According to hybrid DFT (HSE06), Ca replacing C in 4H-silicon carbide (4H polytype, hexagonal (h) C site, charge +2, Ca relaxed off the site) (remark: rough, as its electronic state depends on the k-points) has an on-site spring constant k<sub>min</sub> of calcium in the most compliant direction of 5.7 eV/Å², an on-site force constant of Ca along the intermediate principal axis of 14.5 eV/Å² and a Ca self-force constant along the stiffest principal axis of 23.5 eV/Å².